DFT results

Formula  Symmetry  Theory  Remark  Result
Ti2CSi  Pmn21  PET-OMat-S (machine-learned potential)  -  ΔEf -0.53 eV per atom
Sc-Hf-Ag compound Sc2HfAg  P4/mmm  hybrid DFT (HSE06)  -  mean density of states in a window of roughly ±0.2 eV centred on EF 0.836 states/eV per atom; average vF 3.314 10⁵ m/s; Hill-averaged shear modulus GH 39.02 GPa; isotropic Young's modulus in the Voigt–Reuss–Hill (VRH) scheme 100.4 GPa; second-order elastic constant C11 142.9 GPa; second-order elastic constant C12 35.23 GPa
potassium lithium tin sulfide KLiSnS2  C2/m  optB88-vdW  doubtful  reciprocal of the direction-averaged inverse hole effective mass 1.642 m0
CdZn2SeTe2  Imm2  DFT (r2SCAN)  -  theoretical direct band gap 1.426 eV
La-Y-In-Zn compound LaYInZn  F-43m  AM05  without LO-TO splitting  highest optical phonon frequency at Γ 143 cm^-1
KBC  P63/mmc  DFT (r2SCAN)  -  V/N 11.6 A^3/atom
Li3BiS4  I-42m  r²SCAN+SOC  -  reciprocal of the direction-averaged inverse hole effective mass 0.667 m0
zirconium silicide Zr3Si  Pm-3n  MS-B86bl  -  V/N 20.1 A^3/atom